[HSE06] rubidium gold iodide (Rb3AuI2) (I4/mmm) (remark: without LO-TO splitting): highest-frequency Γ mode without LO–TO splitting = 75 cm-1
[r2SCAN] intermetallic HfZrMoNi (P4mm): average DOS within approximately ±0.2 eV of the Fermi level = 0.837 states/eV per atom, mean carrier speed at the Fermi energy = 3.578 10⁵ m/s
[r2SCAN+rVV10] BiSc3SeTe5 (Cm) (remark: without LO-TO splitting): highest-frequency Γ mode without LO–TO splitting = 259 cm-1
[HSE12s] Al3InPSb3 (R3m): m_e* = 0.13 m_0
[HSEsol] intermetallic BaY4Ca (P4/mmm): computed band gap = 0.00 eV
[rev-vdW-DF2] Ta4GeSi7 (P4mm): average DOS within approximately ±0.4 eV of the Fermi level = 0.288 states/eV per atom
[AM05] TaVIr2O8 (Immm), +0.5% biaxial strain in the (001) plane: average DOS within approximately ±0.4 eV of the Fermi level = 0.419 states/eV per atom, spin polarization around the Fermi energy = 30.84 %, largest local spin magnetic moment μ_spin = 1.054 μB
[r2SCAN] intermetallic WNb (P2_1/m): average DOS within approximately ±0.2 eV of the Fermi level = 0.682 states/eV per atom, mean carrier speed at the Fermi energy = 6.027 10⁵ m/s, polarization-averaged intraband plasma energy = 7.591 eV, direction-averaged ρλ = 7.260 10⁻¹⁶ Ω m²
[HSE06] tantalum carbide (TaC) (Cmcm): average DOS within approximately ±0.2 eV of the Fermi level = 0.213 states/eV per atom, mean carrier speed at the Fermi energy = 8.938 10⁵ m/s
[PBEsol] intermetallic Ca3Zn2Ga (P4/mmm), under biaxial strain of +0.5% in the (100) plane (remark: without LO-TO splitting): highest-frequency Γ mode without LO–TO splitting = 177 cm-1
[HSEsol] K2CaCdBi2 (P-4m2), on the lattice of K2CaCdSb2: computed band gap = 0.70 eV
[HISS] intermetallic Zr4AgGa (I422), uniaxially strained by -0.8% along [100]: computed band gap = 0.00 eV